[LAK with a full core hole on r2SCAN geometries] amorphous In-Zn oxide (In:Zn = 1:2), O atom (neighbours Zn at 2.04 Å (which has 4 O), Zn at 2.08 Å (4 O), In at 2.19 Å (4 O), In at 2.20 Å (6 O); 2.49 Å from the defect) at an O vacancy (charge +2; the missing O was bonded to 4 In; nearest metals In at 2.4 Å, In at 2.4 Å, In at 2.5 Å, In at 2.7 Å and Zn at 3.0 Å) (remark: such values missed their lab check; a learned potential made the glass; the structure isn't a minimum in HSE06): O K-edge absorption onset shift relative to the same atom without the defect = 0.17 eV, O K-edge XAS spectral centroid relative to that of the same atom in the absence of the defect = -0.50 eV
[r2SCAN with a full core hole] amorphous In-Ga mixed oxide with a molar In-to-Ga ratio of 1:5, O atom (neighbours Ga at 1.87 Å (which has 4 O), Ga at 1.90 Å (4 O), Ga at 2.03 Å (4 O); 2.38 Å from the defect) at an O vacancy (charge 0; the missing O was bonded to 1 In and 2 Ga; nearest metals Ga at 1.4 Å, In at 1.7 Å, Ga at 2.6 Å, Ga at 3.5 Å and Ga at 3.5 Å) (remark: such values missed their lab check; a learned potential made the glass; includes a lasting rearrangement of the glass): O K-edge absorption onset shift relative to the same atom without the defect = 0.07 eV, O K-edge XAS spectral centroid relative to that of the same atom in the absence of the defect = 0.10 eV